First-principles data

scalar-relativistic CCSD(T) run on isolated system of one neutral sodium atom and one neutral barium atom, classical trajectories on the repulsive branch of the lowest potential curve found, at the stated c.m. energy (remark: not checked against measurements; less sure, as one determinant describes the pair poorly) finished: momentum-transfer cross section (at 100 eV) = 4.00 Å², momentum-transfer cross section (at 300 eV) = 2.26 Å², momentum-transfer cross section (at 1000 eV) = 1.14 Å², momentum-transfer cross section (at 3000 eV) = 0.530 Å²
r2SCAN+rVV10 run on clean Ru(0001), reaction thiophene → C4H3S* + H* (by C-H scission), 1.01 nm² supercell (remark: not checked against measurements) finished: reaction energy (from the separated reactants to the adsorbed products) = -2.74 eV
transition-state theory on CCSD(T)//PBE0-D3(BJ) run on gas-phase reaction ZrF4 + H2S → ZrF3(SH) + HF (remark: not checked against measurements; the saddle lies below the separated products; the barrier from the reactants' complex may be much higher) finished: log10 of the rate per molecule in s⁻¹ under 100 Pa of the co-reactant (200 °C) = -3.1, log10 of the rate per molecule in s⁻¹ under 100 Pa of the co-reactant (300 °C) = -2.0, log10 of the rate per molecule in s⁻¹ under 100 Pa of the co-reactant (400 °C) = -1.2
ωB97M-V//ωB97X-D3(BJ) run on the gas-phase dissociative electron attachment e⁻ + Hf(NMe2)2(OH)2 → Hf(NMe2)2(OH)⁻ + OH (remark: not checked against measurements) finished: thermochemical threshold energy at 0 K = 5.50 eV
LDA run on polar orthorhombic (Pca21) Hf₀.₅Zr₀.₅O₂ with Ti on 6.25% of the cation sites, polar-phase (001) in-plane lattice, ε_∥ = +3%, this phase in its lowest-energy epitaxial orientation, single quasirandom Hf₁₅Zr₁₅Ti₂O₆₄ supercell (remark: not checked against measurements) finished: shortest edge of the pseudocubic cell = 4.887 Å, middle edge of the pseudocubic cell = 5.125 Å, longest edge of the pseudocubic cell = 5.341 Å
transition-state theory on r2SCAN+rVV10 run on clean W(110), tetrakis(dimethylamido)zirconium adsorbed on a full inhibitor layer of (dimethylamino)trimethylsilane (bound by SiMe3(NMe2) → SiC5H14N* + ½ H2; 2.0 per nm²), in-plane cell area 1.48 nm², pressure of the gas 10 Pa (remark: not checked against measurements; with estimated vibrations) finished: log10 of the equilibrium fractional coverage by the intact molecule, ignoring reactions (250 °C) = -9.2
ωB97M-V/SMD//B3LYP-D4 run on the aqueous oxidation of the Si-Si bond of SiH2(OH)-Si(GeH3)3 (a cluster model of SiGe) by peracetic acid, 3 further explicit waters, etchant at 1 mol/L, multistep oxidation (remark: this method missed its lab check) finished: electronic energy of the reactant complex relative to the separated reactants = -40.3 kJ/mol, electronic energy of the first transition state relative to the separated reactants (Si-O forms and 2 H transfers) = -4.6 kJ/mol, electronic energy of the intermediate relative to the separated reactants (adduct) = -7.9 kJ/mol, electronic energy of the second transition state relative to the separated reactants (Si-O forms, Si-Si breaks and O-O breaks) = 8.5 kJ/mol, electronic energy of the product complex relative to the separated reactants = -564.8 kJ/mol
HSE06 ΔSCF on r2SCAN+rVV10 geometries run on bare Ge(100), with buckled dimers (p(2×2)), O atom (in C5MoO5; bonded to C; one of 5 alike) of reacted Mo(CO)6 (split into C5MoO5 (on Ge) and CO (on Ge)), coverage 0.78 per nm² (remark: its lab check passed, but had no case like this; other products may be lower; less sure, as electrons probably drifted into a level that the hole pulls down) finished: core-level O 1s binding energy (from the vacuum level of the adsorbate-free surface, calibrated to one measured line) = 537.86 eV